DFT results

With r2SCAN+rVV10, we obtain for trigonal Ba(BF$_4$)F [No. 143] a total magnetic moment per atom of 0.00 Bohr magnetons per atom.

Calculations on monoclinic RePS [No. 14] with r2SCAN yield a total magnetic moment per atom of 0.00 Bohr magnetons per atom.

With r2SCAN, we obtain for cubic CaIrInH$_6$ [No. 216] a total magnetic moment per atom of 0.00 Bohr magnetons per atom.

With rev-vdW-DF2, we obtain for tetragonal IBr$_5$Cl$_4$ [No. 79] a total magnetic moment per atom of 0.00 Bohr magnetons per atom.

With r2SCAN, we obtain for tetragonal NaW$_4$O$_8$ [No. 87] a total magnetic moment per atom of 0.00 Bohr magnetons per atom.

Calculations on rhombohedral TaNS$_2$F$_6$ [No. 148] with HSE06 yield a total magnetic moment per atom of 0.00 Bohr magnetons per atom.

With r2SCAN+rVV10, we obtain for monoclinic SbB$_2$H$_6$Br$_3$ [No. 8] a total magnetic moment per atom of 0.00 Bohr magnetons per atom.

Calculations on tetragonal Sr(PF$_6$)Cl [No. 129] with r2SCAN yield a total magnetic moment per atom of 0.00 Bohr magnetons per atom.

With r2SCAN+rVV10, we obtain for YbPd [P213] (remark: the magnetic order is undecided) a total magnetic moment per atom of 0.00 Bohr magnetons per atom.

With r2SCAN, we obtain for La6CdIn [R32] a total magnetic moment per atom of 0.00 Bohr magnetons per atom.

Calculations on cubic Ti$_3$Fe$_4$Zn [No. 229] with r2SCAN yield a total magnetic moment per atom of 0.52 Bohr magnetons per atom.

Calculations on LiLuTl2 [I4/mmm] with r2SCAN yield a total magnetic moment per atom of 0.00 Bohr magnetons per atom.

Calculations on Cs3LaI4Br2 [P-4] with r2SCAN+rVV10 yield a total magnetic moment per atom of 0.00 Bohr magnetons per atom.

With rev-vdW-DF2, we obtain for rhombohedral LiHF$_2$ (lithium hydrogen difluoride) [No. 166] a total magnetic moment per atom of 0.00 Bohr magnetons per atom.

With r2SCAN+rVV10, we obtain for monoclinic CaHSeI [No. 12] a total magnetic moment per atom of 0.00 Bohr magnetons per atom.

Calculations on tetragonal Sr$_2$CdN$_2$ [No. 139] with r2SCAN+rVV10 yield a total magnetic moment per atom of 0.00 Bohr magnetons per atom.

Calculations on trigonal AsTeI [No. 156] with rev-vdW-DF2 yield a total magnetic moment per atom of 0.00 Bohr magnetons per atom.

With r2SCAN, we obtain for stannite-type Cu$_2$HgGeS$_4$ a total magnetic moment per atom of 0.00 Bohr magnetons per atom.

Calculations on trigonal ordered Cs$_{0.25}$Rb$_{0.25}$K$_{0.5}$O [No. 164] with r2SCAN yield a total magnetic moment per atom of 0.00 Bohr magnetons per atom.

With r2SCAN+rVV10, we obtain for tetragonal NaLuCl$_4$ [No. 121] a total magnetic moment per atom of 0.00 Bohr magnetons per atom.

With r2SCAN, we obtain for hexagonal Y$_2$ReRu$_3$ [No. 194] a total magnetic moment per atom of 0.00 Bohr magnetons per atom.

With r2SCAN, we obtain for tetragonal CsAgCl$_2$ a total magnetic moment per atom of 0.00 Bohr magnetons per atom.

Calculations on tetragonal Ca$_2$ScSi$_2$ [No. 127] with r2SCAN yield a total magnetic moment per atom of 0.00 Bohr magnetons per atom.

Calculations on tetragonal NbSiSb [No. 129] with r2SCAN yield a total magnetic moment per atom of 0.00 Bohr magnetons per atom.